Calculated properties

## a-SiO₂ slab with 4.1 surface OH per nm², bis(cyclopentadienyl)dimethylhafnium adsorbed on a full inhibitor layer of butylphosphonic acid (bound by BuPO3H2 + OH* → PC4H10O3* + H2O; 3.4 per nm²), cell footprint 1.45 nm²
transition-state theory on r²SCAN+rVV10 results
remark: not checked against measurements; one patch of a glass that a learned potential made; the slab has a lower form; with estimated vibrations
Arrhenius activation energy for molecular desorption (250 °C): 0.61 eV
log10 of the desorption prefactor of the molecularly adsorbed species in s⁻¹ at 250 °C: 17.8
common logarithm of k_des in s⁻¹ for the molecularly adsorbed species leaving intact at 150 °C: 10.5
common logarithm of k_des in s⁻¹ for the molecularly adsorbed species leaving intact at 250 °C: 11.9
common logarithm of k_des in s⁻¹ for the molecularly adsorbed species leaving intact at 350 °C: 12.8